DFT-r2SCAN run on AlTi2N (P63/mmc, No. 194), W_Al center (remark: not checked against measurements) finished: solution energy of W relative to bulk W and bulk Al = 1.56 eV
PBEsol on r2SCAN geometries run on an extra Al atom in amorphous HfSiO4, charge +3, Fermi level at mid-gap, mean over cells' lowest sites (remark: not checked against measurements; a learned potential made the glass) finished: solution energy with respect to elemental bulk Al = -2.21 eV, solution energy relative to a free Al atom = -6.02 eV